We ran GGA-PBE on ThRu [Pm-3m] and found that its volume is 22.4 Å³/atom.